First-principles data

rock-salt TaC (space group Fm-3m)
functional: r2SCAN meta-GGA
r2SCAN full-QHA average linear CTE at 300 K: 6.2 ppm/K
degree of cancellation of the positive thermal expansivity contribution by negative-γ phonon modes at T = 300 K (r2SCAN meta-GGA): 0.00 %
experiment: linear thermal expansion coefficient 6.5 10⁻⁶/K (ceramic, 298 to 1273 K)

Cu3Se2(101) slab (space group Imma)
functional: r2SCAN meta-GGA
work function Φ: 5.19 eV

MgSi(BO3)2 (space group R-3)
functional: r2SCAN meta-GGA
magnetization M: 0.00 μB/atom

Ca2Ge7O16 (space group P-4b2)
functional: HSE06 hybrid DFT
formation enthalpy: -2.00 eV per atom

KZr30Ge6Si2N10Te4 (space group P2/m)
functional: r2SCAN meta-GGA
theoretical band-gap energy: 0.00 eV

Rb3Zr2I7 (space group Pmma)
functional: HSE06 hybrid DFT
theoretical band-gap energy: 1.18 eV

Ti2Ni3Sb3 (space group Imm2)
functional: r2SCAN meta-GGA
atomic volume: 18.7 Å3/atom

TlZn8Co15S32 (space group R-3m)
functional: r2SCAN meta-GGA
atomic volume: 16.1 Å3/atom

LuZrN2 (space group Pmma)
functional: r2SCAN meta-GGA
magnetization M: 0.00 μB/atom

NaZr2N3(0001) slab (space group P6_3/mmc)
functional: r2SCAN meta-GGA
surface energy per unit area: 1.02 J m-2

Y6IrAl (space group Pmc2_1)
functional: r2SCAN meta-GGA
magnetization M: 0.20 μB/atom

K3Ba2La3Pt4Zn4C12 (space group P-3m1)
functional: r2SCAN+rVV10
formation enthalpy: -0.42 eV per atom

La2HfSi2O8F2 (space group P-1)
functional: PBE0
atomic volume: 15.5 Å3/atom

TlF2 (space group P63mc)
functional: r2SCAN meta-GGA
compression modulus: 58 GPa

LaCu2AlSe4 (space group P3_121)
functional: r2SCAN meta-GGA
mass density: 5.44 g/cm3
decomposition energy ΔE_d (compound minus competing phases): 50 meV/atom
energy of cohesion: 4.28 eV per atom

CaNi(CO3)2 (space group R-3)
functional: r2SCAN+U+rVV10
remark: the magnetic order is undecided
magnetization M: 0.20 μB/atom